Simulation summary

GdAgOS in P4/nmm was studied in PBEsol, where its mean electron effective mass equals 0.25 electron masses.
Na2PtS2 in Immm (-0.8% uniaxial strain along [010]) was studied in PBEsol, where its hole mass (harmonic mean over directions) equals 1.083 m_e, its energy relative to the unstrained cell equals 0.358 meV/atom and its uniaxial stress, positive in tension equals -0.581 GPa.
Within PBEsol, VZrGe in #139 is found to have a volume of 16.5 Å³ per atom.
Mo5VTa2 in #139 was studied in r2SCAN+SOC, where its density of states within about 0.2 eV of the Fermi level equals 0.504 states/eV per atom.
Fe3Pt2Pd3 in #166 was studied in HSE06 (remark: not the ground state), where its volume equals 14.5 Å³ per atom.
Within PBEsol, Ni2GdGe2 in #139 is found to have a volume of 15.8 Å³ per atom.
Within r2SCAN, NiRhMo2 in #59 is found to have a formation energy of -0.09 eV per atom.
Within r2SCAN, In2Ir in #225 is found to have a density of 10.90 g/cm³, a mean distance to the nearest neighbour of 2.754 Å, a lattice constant a of 6.359 Å and a mean distance from the In site to its 4 nearest neighbours of 2.754 Å.
When CdSnAs2 (I-42d) is measured, the formation enthalpy is -60.7 kJ/mol. Within HSE06, CdSnAs2 in Ama2 (remark: doubtful: it includes the strain energy of another functional's geometry) is found to have a formation energy of -0.16 eV per atom.
Within r2SCAN, Ti6PtIn in Pm-3 is found to have a formation energy of -0.42 eV per atom.
In2AuNi5 in #139 (on the lattice of CoNi5In2) was studied in r2SCAN-L, where its density of states within about 0.2 eV of the Fermi level equals 0.750 states/eV per atom, its spin polarisation near the Fermi level equals -40.94 % and its largest spin moment on one atom equals 0.189 μB.
RuCoAg2Al6 in P3m1 (-3.6% biaxial strain in the (10-10) plane) was studied in r2SCAN, where its lattice constant c equals 9.991 Å, its density equals 5.891 g/cm³, its mean distance to the nearest neighbour equals 2.430 Å, its shortest distance from Al to its first shell of neighbours equals 2.375 Å, its longest distance from Al to its first shell of neighbours equals 2.856 Å and its strain normal to the (10-10) plane equals 3.033 %.
Within vdW-DF, Ta6Te3S in #38 (remark: doubtful) is found to have a density of states within about 0.2 eV of the Fermi level of 0.616 states/eV per atom.
BiAgCa in #186 (at 6 GPa) was studied in LDA+SOC, where its volume equals 22.5 Å³ per atom.
Within r2SCAN, AuPt6Cr in #123 (spins alternating (001) planes) (remark: doubtful) is found to have an energy relative to the ferromagnetic start of -68.35 meV per Cr atom.
Within r2SCAN, Ca8Bi3SbO2 in Amm2 is found to have a volume of 26.4 Å³ per atom.